DFT (PBEsol) run on Bi2Te3-type In2Te3, (11-20) surface plane, 6.4 Å slab finished: average DOS within approximately ±0.2 eV of the Fermi level = 0.346 states/eV per atom
DFT (PBEsol) run on C11b Cr2Al, (110) surface plane, 10.3 Å slab (remark: doubtful) finished: average DOS within approximately ±0.2 eV of the Fermi level = 0.835 states/eV per atom
DFT (LDA) run on V2RuCoGe2 [Pmn2_1, orthorhombic], (100) surface plane, 7.6 Å slab finished: average DOS within approximately ±0.2 eV of the Fermi level = 0.911 states/eV per atom
DFT (r2SCAN) run on AgAl5 [C2/m, monoclinic], (100) surface plane, 14.1 Å slab (remark: doubtful) finished: average DOS within approximately ±0.2 eV of the Fermi level = 0.378 states/eV per atom
DFT (PBEsol) run on costibite CoSbS [Pmn21], (100) surface, 9.1 Å film finished: average DOS within approximately ±0.2 eV of the Fermi level = 0.697 states/eV per atom
DFT (PBEsol) run on MoN [P6_3/mmc, hexagonal] finished: average DOS within approximately ±0.2 eV of the Fermi level = 0.374 states/eV per atom
DFT (PBE) run on Li2BaSi [Pmmn], (100) surface, 7.0 Å film finished: average DOS within approximately ±0.2 eV of the Fermi level = 0.521 states/eV per atom
DFT (PBEsol) run on B2 ScAg [Pm-3m], (110) surface, 14.4 Å film finished: average DOS within approximately ±0.2 eV of the Fermi level = 1.010 states/eV per atom
WC run on L12 Mg3Sn, (111) surface plane, 10.3 Å slab (remark: doubtful) finished: average DOS within approximately ±0.2 eV of the Fermi level = 0.410 states/eV per atom
DFT (PBE) run on RuNiSnSi [Pmn2_1, orthorhombic], (100) surface plane, 3.7 Å slab finished: average DOS within approximately ±0.2 eV of the Fermi level = 0.601 states/eV per atom
DFT (PBEsol) run on Ca2PtZn [Amm2, orthorhombic], (010) surface plane, 4.2 Å slab finished: average DOS within approximately ±0.2 eV of the Fermi level = 0.364 states/eV per atom
DFT (PBEsol) run on AuAg [Pmmn, orthorhombic], (010) surface plane, 12.1 Å slab finished: average DOS within approximately ±0.2 eV of the Fermi level = 0.321 states/eV per atom